r2SCAN+rVV10 predicts that a surface Mg atom (bonded to 5 O, and to C of the adsorbate; 0.1 Å above the adsorbate-free surface's top heavy atom) beside intact adsorbed CF2 on pristine MgO (100) facet (coverage 0.71 × 10¹⁴ cm⁻²) (remark: at best metastable, as a reacted form is lower) has a shortest Mg–O bond length of 1.97 Å, a maximum Mg–O bond length of 2.42 Å and a Mg–C bond length to the adsorbate of 2.14 Å.